Calculated properties

A (010) slab of monoclinic ordered Ta₀.₂₅Nb₀.₇₅As₀.₂₅P₀.₇₅ (Cm) (6.7 Å film) was studied in DFT (PBE), where its work function equals 4.69 eV.